compound & system & functional & remark & mean ICOHP per S-Cu bond, added S with 4 Cu neighbors [eV] & avg. S-Cu bond order from ICOBI, added S on 4 Cu \\
\hline
initially bare Cu(100), after adsorbing 7.9 S per nm² & 1.01 nm² cell & r2SCAN+rVV10 & from a provisional projection & -2.01 & 0.28 \\